Relaxed structures from a DFT study of the aqueous cleavage of the In-O bond of In(OH)2(H2O)-OSi(OH)3 (a cluster model of a silicate of In) by HCl; 3 further explicit waters, its parts already together

They can include metastable forms and fragments. Learned potentials proposed many of the starting structures.

The reactants' complex (1 Cl, 14 H, 1 In, 10 O and 1 Si atoms, singlet), relaxed in B3LYP-D4 in a continuum of water:
27
pbc="F F F"
O -1.862 -0.249 -0.799
Si -0.835 0.463 -1.891
O -1.094 -0.291 -3.328
O -1.244 2.044 -2.081
O 0.703 0.27 -1.489
In 1.783 -0.279 0.153
O 2 1.889 0.754
O 1.403 -2.457 -0.227
O 3.764 -0.676 0.406
Cl -0.492 3.662 0.492
O -1.197 -2.818 -0.127
O 0.498 -0.488 1.928
O -1.637 1.03 1.617
H -1.923 0.184 0.085
H -1.976 -0.237 -3.723
H -1.027 2.638 -1.324
H 2.333 2.027 1.656
H 0.419 -2.673 -0.195
H 4.241 0.149 0.584
H 1.187 2.461 0.672
H -0.326 0.088 1.881
H -1.518 -1.922 -0.396
H -1.557 -3.431 -0.785
H 0.181 -1.4 2.041
H 1.839 -3.048 0.408
H -1.355 1.949 1.378
H -2.31 1.117 2.31

The products' complex (1 Cl, 14 H, 1 In, 10 O and 1 Si atoms, singlet), relaxed in B3LYP-D4 in a continuum of water:
27
pbc="F F F"
O -1.494 -1.47 -0.336
Si -0.196 -2.155 0.372
O -0.147 -1.789 1.987
O -0.406 -3.762 0.132
O 1.224 -1.679 -0.242
In 0.002 2.037 -0.531
O -1.773 1.066 -0.062
O -0.45 1.497 -2.693
O 0.289 2.526 1.687
Cl 0.139 4.382 -1.095
O 1.705 0.846 -0.586
O -1.302 -0.989 -3.04
O 1.131 0.411 3.03
H -1.636 -0.465 -0.185
H -0.927 -1.987 2.529
H 0.271 -4.372 0.461
H -2.046 1.289 0.842
H -0.737 0.545 -2.844
H 0.916 3.247 1.858
H 0.631 1.732 2.202
H -0.622 -1.562 -3.427
H 1.417 -0.687 -0.364
H 2.311 1.119 0.12
H -1.396 -1.295 -2.106
H 0.306 1.644 -3.284
H 2.084 0.269 2.919
H 0.705 -0.396 2.654

An intermediate (1 Cl, 14 H, 1 In, 10 O and 1 Si atoms, singlet), relaxed in B3LYP-D4 in a continuum of water:
27
pbc="F F F"
O 2.713 -2.408 -1.174
Si 1.187 -1.832 -0.904
O 0.632 -1.635 -2.442
O 0.337 -2.986 -0.101
O 1.153 -0.439 -0.088
In -0.194 0.148 1.469
O -1.83 1.131 2.797
O 0.001 2.323 0.842
O -1.876 0.293 -0.073
Cl 1.426 0.446 3.307
O 1.353 1.841 -1.39
O -0.95 -1.784 1.857
O -0.852 0.72 -2.523
H 3.178 -2.788 -0.415
H 0.031 -0.87 -2.584
H -0.19 -2.637 0.684
H -2.638 1.318 2.289
H 0.435 2.881 1.508
H -2.384 -0.533 -0.111
H -1.56 0.461 -1.004
H -0.086 1.314 -2.341
H -2.115 0.546 3.521
H 1.463 0.94 -0.965
H 2.232 2.141 -1.666
H -0.669 -2.092 2.731
H -1.359 1.126 -3.242
H 0.564 2.374 0.021

An intermediate (1 Cl, 14 H, 1 In, 10 O and 1 Si atoms, singlet), relaxed in B3LYP-D4 in a continuum of water:
27
pbc="F F F"
O 0.389 -2.896 0.044
Si 1.276 -1.876 -0.839
O 2.794 -2.491 -0.877
O 0.791 -1.674 -2.384
O 1.203 -0.402 -0.067
In -0.306 0.334 1.578
O -2.051 1.004 2.951
O -0.112 2.298 0.875
O -1.883 0.177 -0.097
Cl 1.405 0.474 3.377
O 1.211 1.918 -1.324
O -0.857 -1.668 1.911
O -0.774 0.553 -2.533
H -0.14 -2.484 0.819
H 3.411 -2.156 -1.545
H 0.152 -0.941 -2.562
H -2.567 1.742 2.583
H 0.371 2.826 1.529
H -2.294 -0.702 -0.113
H -1.541 0.331 -1.018
H -0.071 1.211 -2.311
H -2.696 0.294 3.113
H 1.944 2.525 -1.503
H 1.401 0.417 -0.61
H -0.53 -1.956 2.777
H -1.266 0.906 -3.29
H 0.742 2.237 -0.485

The reactants' complex (1 Cl, 14 H, 1 In, 10 O and 1 Si atoms, singlet), relaxed in B3LYP-D4 in a continuum of water:
27
pbc="F F F"
O -2.725 -1.248 -0.805
Si -2.384 0.299 -1.305
O -2.932 0.362 -2.858
O -3.245 1.41 -0.455
O -0.807 0.483 -1.151
In 0.616 -0.226 0.181
O 1.108 1.983 0.533
O -0.302 -2.285 -0.158
O 2.094 -0.981 1.426
Cl -1.622 2.988 1.744
O 4.24 -0.786 -0.111
O -0.872 0.008 1.918
O 2.033 -0.467 -1.551
H -3.627 -1.595 -0.863
H -3.044 1.235 -3.261
H -2.764 1.912 0.245
H 1.815 2.122 1.185
H -1.263 -2.144 -0.353
H 2.066 -0.532 2.285
H 0.309 2.442 0.901
H -0.488 -0.239 2.776
H 4.674 -1.648 -0.199
H 3.547 -0.902 0.603
H -1.165 0.954 2.014
H -0.261 -2.868 0.618
H 2.965 -0.563 -1.196
H 2.036 0.286 -2.165
